Compound; Space group; Theory; Remark; Magnetic moment [μB per atom]
CeNb4Ru5; P4/m; DFT-r2SCAN; the magnetic order is undecided; 0.12
β-VO5S; Pnma; r²SCAN+U; -; 0.00